According to hybrid DFT (HSE06), orthorhombic yttrium chromite (temperature: 600) has a four-phonon scattering fraction for heat-carrying phonons at 600 K (BTE, HSE06) of 11.3 % and a cutoff MFP giving half of the total lattice thermal conductivity at 600 K by the BTE with the HSE06 hybrid functional of 27.4 nm.